Q: What does HSE06 ΔSCF on r²SCAN geometries give for Cl on O's site next to interstitial O in alpha-Al2O3 (R-3c) (charge -1, atom: Al with 5 O at 1.79 to 2.04 Å and 1 Cl at 2.16 Å, 2.2 Å from the defect) (remark: such values missed their lab check, which had only other elements)?
A: The Al 2p core-level shift relative to the perfect crystal is -0.49 eV.

Task: estimate the r²SCAN ΔSCF on HSE06 geometries result for an Al atom (bonded to 4 O at 1.77 to 1.89 Å; 3.1 Å into the amorphous Al2O3 from the interface at the Si face (0001) of 4H-SiC) in a stack of Al2O3 on a 4H-SiC(0001) substrate (remark: atoms' shifts narrowly missed their lab check; one small model of the interface; the frozen core made Al's shifts 12% off in test molecules).
Answer: EB − ⟨EB⟩ for Al 2p (average taken inside the amorphous Al2O3) -0.42 eV

Task: estimate the r²SCAN ΔSCF result for an As-on-Al substitution (As_Al) in wurtzite AlN (P6_3mc) (charge -2, atom: Al with 5 N at 1.93 to 2.08 Å, 4.6 Å from the defect) (remark: such values missed their lab check, which had only other elements).
Answer: Al 2p core-level shift relative to the perfect crystal -0.81 eV, Al 2p BE shift due to initial-state effects, relative to the perfect lattice -0.68 eV and final-state contribution to the Al 2p core-level shift relative to the perfect crystal -0.13 eV